ZnS(100) [F-43m]/CsPbBr3(100) [Pm-3m] by r2SCAN+rVV10 => ideal work of separation (W_sep) 0.650 J m⁻², closest atomic contact across the interface 2.44 angstrom, interface dipole Δ 0.453 eV
phosphorene on PtS2 by r2SCAN+rVV10 with HSE06 band edges (remark: this method failed a lab check: barrier for holes) => VBO (PtS2 − phosphorene) -1.40 eV
chalcopyrite BeSiAs2 in I-42d, (100) surface by r2SCAN meta-GGA => specific surface energy 1.11 J m⁻²
Fm-3m Cu(100) on I4mm BaSrTi2O6(110) [perovskite (100)] by r2SCAN+rVV10 (remark: this method failed a lab check: work of separation) => ideal work of separation (W_sep) 1.36 J m⁻²
Na3Sb(10-10) [P6_3/mmc]/Cu2ZnGeS4(103) [I-42m] by r2SCAN+rVV10 => ideal work of separation (W_sep) 0.827 J m⁻², closest atomic contact across the interface 2.50 angstrom, interface dipole Δ -2.18 eV
I4/mmm ZrAl3(001) on P63mc BeO(10-10) by r2SCAN+rVV10 => closest atomic contact across the interface 2.45 angstrom, interface dipole Δ 0.808 eV
1L-HfSSe/1L-SnS by r2SCAN+rVV10 => binding energy per unit area 17.3 meV/Å^2, vdW gap width 3.34 angstrom, interface dipole Δ 0.226 eV
film of BiTi on a-HfO2 by r2SCAN with HSE06 band edges (remark: a learned potential made the glass; doubtful) => p-type barrier height 4.16 eV
BeS(110) [F-43m]/SnO2(101) [P4_2/mnm], fit 3 by r2SCAN+rVV10 => ideal work of separation (W_sep) 2.02 J m⁻², closest atomic contact across the interface 1.51 angstrom, interface dipole Δ -0.117 eV
ZnSiAs2(101) [I-42d]/AlInP2(100) [P-4m2] [zincblende (110)] interface by r2SCAN+rVV10 with HSE06 band edges => VBO (ZnSiAs2 − AlInP2) 0.664 eV, CBO (ZnSiAs2 − AlInP2) 0.171 eV
Pnma Sb2Se3(100) on P21/c LaTaO4(100) by r2SCAN+rVV10 => ideal work of separation (W_sep) 0.356 J m⁻², closest atomic contact across the interface 2.07 angstrom, interface dipole Δ 0.597 eV
In(001) [I4/mmm]/BaHCl(001) [P4/nmm] by r2SCAN+rVV10 => closest atomic contact across the interface 3.10 angstrom, interface dipole Δ 0.0724 eV
YNi2(111) [Fd-3m]/Pt(111) [Fm-3m], fit 2 by r2SCAN+rVV10 => ideal work of separation (W_sep) 4.58 J m⁻², closest atomic contact across the interface 2.62 angstrom, contact potential across the interface -2.06 eV
junction between Ga0.125Al0.875As and Ga0.75In0.25P on a (001) Al0.625Ga0.375As substrate by HSE06+SOC => CBO (Ga0.75In0.25P − Ga0.125Al0.875As) 0.0399 eV, VBO (Ga0.125Al0.875As − Ga0.75In0.25P) -0.128 eV, theoretical energy gap of Ga0.125Al0.875As 1.98 eV, theoretical energy gap of Ga0.75In0.25P 1.89 eV
Ag2GeO3(010) [P2_12_12_1]/MgSb2O6(101) [P4_2/mnm] interface by r2SCAN+rVV10 with HSE06 band edges => VBO (Ag2GeO3 − MgSb2O6) 2.12 eV, CBO (Ag2GeO3 − MgSb2O6) 0.0858 eV
junction between LaGaO3 and Ag0.5K0.5TaO3 on a (001) BaTiO3 substrate by a dielectric-dependent hybrid+SOC => VBO (LaGaO3 − Ag0.5K0.5TaO3) -0.209 eV, theoretical energy gap of LaGaO3 5.45 eV, theoretical energy gap of Ag0.5K0.5TaO3 3.58 eV
1L-ZrSe2/1L-Sb2Te3 by r2SCAN+rVV10 with HSE06 band edges (remark: this method failed a lab check: barrier for holes) => VBO (Sb2Te3 − ZrSe2) 0.658 eV
Ba4Sb2O(101) [I4/mmm]/Si2N2O(100) [Cmc2_1], fit 2 by r2SCAN+rVV10 => closest atomic contact across the interface 1.61 angstrom
Pb on an AlP(001) substrate by r2SCAN meta-GGA => interfacial energy σ 0.890 J m⁻²
Xe(111) [Fm-3m]/SrMg2As2(0001) [P-3m1] by r2SCAN+rVV10 => ideal work of separation (W_sep) 0.171 J m⁻², closest atomic contact across the interface 3.43 angstrom, interface dipole Δ -0.854 eV
TiN(100) [Fm-3m]/MgTe2O5(010) [Pbcn] by r2SCAN+rVV10 (remark: this method failed a lab check: work of separation) => ideal work of separation (W_sep) 1.38 J m⁻²
R-3m RbLaSe2(10-14) on Fd-3m Ge(100) by r2SCAN+rVV10 with HSE06 band edges => VBO (RbLaSe2 − Ge) -1.91 eV, CBO (RbLaSe2 − Ge) 0.290 eV
1L-PbO/1L-HgI2 by HSE06 with r2SCAN's spin-orbit shift => theoretical energy gap of HgI2 2.56 eV, theoretical energy gap of PbO 3.56 eV
1L-Bi2Te2S/1L-In2Se3-down by r2SCAN+rVV10 with HSE06 band edges (remark: this method failed a lab check: barrier for holes) => VBO (In2Se3-down − Bi2Te2S) 0.196 eV